* Be17Hf2 (R-3m), Ti substituting for Hf, 1 in 4: HLE17 DOS near EF (about ±0.4 eV) 0.177 states/eV per atom
* Ir3InAl2 (P4/mmm), neutral antisite Ir on the Al sublattice, 24-atom cell, μi = μi(pure element): BLYP (remark: doubtful: it includes the strain energy of another functional's geometry) E_f 3.7 eV